Simulation summary

a-SiO2 with 4.1 surface OH sites per nm², etch step (*O)2Si(OH)2 + H2O(g) + H2O(g) → (*O)Si(OH)3 + *OH + H2O(g) (H2O breaking the Si-O back bond, with a second H2O as the proton's relay; once the site has reacted with 1 H2O), reacting Si initially has O nearest neighbors at 1.61, 1.63, 1.63 and 1.63 Å and loses its bond to the one at 1.63 Å, 1.45 nm² cell / HSE06-D3(BJ)//r2SCAN+rVV10 (remark: one patch of a glass that a learned potential made; one site of one small amorphous model; the surface is metastable, as it has a lower form) / calculated band gap of the thin slab before the reaction step, including surface states 7.39 eV / energy of the highest occupied state of the initial slab, referenced to vacuum -9.03 eV / lowest unoccupied orbital energy of the initial slab on the absolute vacuum scale -1.64 eV / calculated band gap of the thin slab at the transition state, including surface states 7.16 eV / calculated electronic band gap of the thin slab model at the end of the step, including surface states, with any evolved gas removed 7.57 eV / slab HOMO energy vs. vacuum after reaction, with any gas-phase product removed -9.35 eV